L21 TiFe2Ge by RPA@r2SCAN -> formation energy per atom -0.4 eV per atom
BaLa2Ni [R3m] by MACE-MPA-0 (machine-learned potential) -> formation energy per atom -0.1 eV per atom
Ta2VCo2Ru [C2/m] by DFT (r2SCAN) -> formation energy per atom -0.2 eV per atom
Au2Zn3 [P-3m1] by hybrid DFT (HSE06) -> formation energy per atom -0.2 eV per atom
NaAgC2 [P4/mmm] by PET-MAD-S 1.6 (machine-learned potential) -> formation energy per atom 0.3 eV per atom
CsK2Ag3C6 [C2/m] by DFT (PBEsol) (remark: doubtful: it relaxed to a cell whose proportions differ from the given one's by over 8%) -> formation energy per atom 0.4 eV per atom
Ir2B3 [P63/mmc] by DFT (PBEsol) -> formation energy per atom -0.2 eV per atom
VWMoRu [F-43m] by RPA@r2SCAN -> formation energy per atom -0.1 eV per atom
Ba2FeAg [R3m] by DFT (PBEsol) -> formation energy per atom 0.3 eV per atom
InAl5P6 [P3m1] by PET-OMat-S (machine-learned potential) -> formation energy per atom -0.5 eV per atom
WRe2S2Se4 [Cm] by DFT-LDA (remark: doubtful: it includes the strain energy of another functional's geometry) -> formation energy per atom -0.5 eV per atom
K2CdZrO4 [I-4] by r2SCAN+D3(BJ)-ATM -> formation energy per atom -2.3 eV per atom
Ge3Sn2S5Se5 [P3m1] by r2SCAN+rVV10 -> formation energy per atom -0.3 eV per atom
MgPb2S3 [Immm] by AM05 -> formation energy per atom -0.8 eV per atom
Sc2NS [R-3m] by r2SCAN-L -> formation energy per atom -2.0 eV per atom
SrCaMnSeO6 [I-4] by DFT (PBEsol) (remark: not the ground state) -> formation energy per atom -2.0 eV per atom